At the HSE level, a sheet of Bi3SbTe6 shows a VBM depth below vacuum of 5.53 eV. At the GGA-PBE level, the scandium gallium oxide ScGaO3 in R3c shows a volume of 11.0 Å3/atom. According to DFT-LDA, SnCdTe2 in R-3m (at 3 GPa) has a volume of 27.0 Å3/atom. At the GGA-PBE level, the tantalum zirconium silicide TaZrSi2 in Pmc21 shows a theoretical density of 8.280 g/cm3, an avg. NN distance rNN of 2.551 Å, an a-axis length of 3.788 Å, a b lattice parameter of 5.156 Å, a lattice parameter c of 6.743 Å and an average Ta-site bond length (7 nearest neighbors) of 2.716 Å. According to GGA-PBE, the lanthanum yttrium aluminum oxide LaYAl2O6 in P-3m1 has an electron band mass of 0.40 mₑ. According to GGA-PBEsol, MgAg2SiTe4 in I-4 has a ΔEf of -0.22 eV atom⁻¹. At the GGA-PBE level, the potassium lithium telluride KLiTe in P4/nmm ((001) in-plane biaxial strain of -2%) (remark: without LO-TO splitting) shows an ω_max(Γ) of 334 1/cm. According to RPBE, Co3Ag3Sn2 intermetallic in R3m has a net spin moment of 0.51 μ_B/atom. According to GGA-PBEsol, Mo3SiO4 in Imm2 (keeping the Ti3SiO4 lattice) has an avg. NN distance rNN of 2.092 Å and a mean first-shell distance at the Mo site of 2.080 Å. At the WC level, MnFe3 intermetallic in P4/mmm shows a net spin moment of 1.77 μ_B/atom. According to bond-order (force field), wurtzite CdSe in P63mc (under +0.75% shear between [11-20] and [1-100]) (remark: without LO-TO splitting) has an ω_max(Γ) of 228 1/cm. According to MACE-MPA-0+D3(BJ) (machine-learned potential), LiAlSbNbO6 in Pm has a volume of 12.5 Å3/atom. At the GGA-PBEsol level, the zirconium niobium tungsten carbide ZrNb3WC5 in R3m shows a ΔEf of -0.55 eV atom⁻¹. At the GGA-PBE level, the molybdenum tungsten sulfide MoW2S9 in Cmmm (P = 3 GPa) shows a volume of 27.1 Å3/atom. At the GGA-PBE level, the magnesium cobalt germanide MgCo6Ge6 in P6/mmm shows a density of states within about 0.4 eV of the Fermi energy of 0.545 states/eV per atom. At the DFT-LDA level, the cesium tantalum niobium oxide Cs2TaNbO6 in Fm-3m (P = 2.5 GPa) shows a volume of 13.3 Å3/atom.